Calculated properties

r2SCAN on HSE06 geometries run on β-Ga2O3 (C2/m, No. 12), complex of a Ca atom occupying a Ga lattice site and an interstitial H atom, charge +1, spin 1/2, on the Ga site with 6 O at a mean 2.00 Å, about C1 symmetry, nucleus: Ga with 4 O at 1.80 to 1.90 Å, 1.9 Å from the atom with the most spin (remark: the isotropic part lacks core polarization; in a test radical the isotropic part was over 25% off the all-electron value) finished: Fermi contact term for ⁶⁹Ga = -72.9 MHz, Ga-69 dipolar hyperfine constant A_dip (A∥ = A_iso + 2A_dip) = 1.60 MHz
DD-PBE0 on HSE06 geometries run on GaN, Pd atom occupying a Ga lattice site, charge +1, spin 1, about C3v symmetry, nucleus: Ga with 4 N at 1.93 to 1.94 Å, 3.24 Å from the atom with the most spin, mean of 6 alike (remark: the isotropic part lacks core polarization) finished: Fermi contact term for ⁶⁹Ga = -13.0 MHz, Ga-69 dipolar hyperfine constant A_dip (A∥ = A_iso + 2A_dip) = 1.37 MHz
DFT-HSE06 run on zinc-blende GaAs (F-43m), O on As's site next to Si on As's site, charge -1, spin 1/2, about C1 symmetry, nucleus: Ga with 4 As at 2.45 to 2.46 Å, 4.05 Å from the atom with the most spin, the higher in isotropic coupling's size of 2 such (remark: this charge is never the stable one; the isotropic part lacks core polarization) finished: Fermi contact term for ⁶⁹Ga = 144 MHz, Ga-69 dipolar hyperfine constant A_dip (A∥ = A_iso + 2A_dip) = 5.95 MHz
PBEsol on HSE06 geometries run on α-Al2O3 (R-3c, No. 167), complex of a Ga atom occupying an Al lattice site and an interstitial Cu atom, charge 0, spin 1/2, about C3 symmetry, nucleus: Ga with 3 O at 1.91 to 1.92 Å and 1 Cu at 2.10 Å, part of the defect and with the most spin (remark: this charge is never the stable one; the isotropic part lacks core polarization) finished: Fermi contact term for ⁶⁹Ga = 5090 MHz, Ga-69 dipolar hyperfine constant A_dip (A∥ = A_iso + 2A_dip) = 39.0 MHz
DD-PBE0 on HSE06 geometries run on GaP, complex of a Si atom occupying a Ga lattice site and a P vacancy, charge -1, spin 1/2, about C1 symmetry, nucleus: Ga with 3 P at 2.39 to 2.41 Å, with the most spin (remark: a lower, rearranged state exists; the isotropic part lacks core polarization) finished: Fermi contact term for ⁶⁹Ga = 2179 MHz, Ga-69 dipolar hyperfine constant A_dip (A∥ = A_iso + 2A_dip) = 66.3 MHz
DD-PBE0 on HSE06 geometries run on bixbyite In2O3, complex of a Ga atom occupying an In lattice site and a Ga atom occupying an In lattice site, charge +1, spin 1/2, on the In site with 6 O at a mean 2.18 Å and the In site with 6 O at a mean 2.19 Å, about C1 symmetry, nucleus: Ga with 6 O at 1.97 to 2.09 Å, part of the defect, 2.08 Å from the atom with the most spin (remark: the isotropic part lacks core polarization) finished: Fermi contact term for ⁶⁹Ga = -53.1 MHz, Ga-69 dipolar hyperfine constant A_dip (A∥ = A_iso + 2A_dip) = 0.72 MHz
r2SCAN on HSE06 geometries run on AlN, complex of a Ga atom occupying an Al lattice site and an Al vacancy, charge 0, spin 3/2, about Cs symmetry, nucleus: Ga with 4 N at 1.92 to 1.95 Å, part of the defect, 3.75 Å from the atom with the most spin (remark: the isotropic part lacks core polarization; in a test radical the isotropic part was over 25% off the all-electron value) finished: Fermi contact term for ⁶⁹Ga = -27.9 MHz, Ga-69 dipolar hyperfine constant A_dip (A∥ = A_iso + 2A_dip) = 1.03 MHz